| compound | space group | method | unscreened plasma frequency [eV] | v_F,rms [×10⁵ m/s] | λ × ρ_0 [×10⁻¹⁶ Ω m²] | minimum plasma frequency [eV] | highest plasma frequency ω_p in any direction [eV] | ρ × λ (best axis) [×10⁻¹⁶ Ω m²] |
|---|---|---|---|---|---|---|---|---|
| tetragonal Tl4VSe4 | I-42m | r²SCAN+rVV10 | 1.19 | 2.74 | 97.0 | 1.04 | 1.26 | 81.8 |
| rhombohedral LaNi4ZnGa2 | R-3m | DFT-r2SCAN | 4.56 | 4.79 | 12.3 | 3.82 | 4.89 | 11.1 |
| tetragonal Y2Sb | I4/mmm | r²SCAN+rVV10 | 2.79 | 3.15 | 22.1 | 2.19 | 3.05 | 19.6 |
| orthorhombic MgZrIn | Amm2 | DFT-r2SCAN | 3.52 | 5.29 | 21.8 | 2.78 | 4.42 | 13.6 |
| tetragonal SrPdCuGa2 | P4/nmm | DFT-r2SCAN | 5.05 | 6.03 | 13.0 | 4.21 | 5.42 | 10.6 |
| orthorhombic ordered Sr0.75Ca0.25FeO3 | Amm2 | r²SCAN+U | 3.18 | 6.28 | 32.0 | 3.13 | 3.28 | 30.9 |
| orthorhombic La2PdSn | Amm2 | DFT-r2SCAN | 2.10 | 3.49 | 42.5 | 1.28 | 2.75 | 26.9 |
| hexagonal YHfB4 | P6/mmm | DFT-r2SCAN | 5.42 | 7.63 | 13.0 | 5.05 | 5.60 | 12.2 |